Calculated properties

Task: estimate the PET-OMat-S (machine-learned potential) result for Ti3CoNi4Si4 (Pm).
Answer: lowest zone-center optical phonon frequency (negative if imaginary) 104.7 1/cm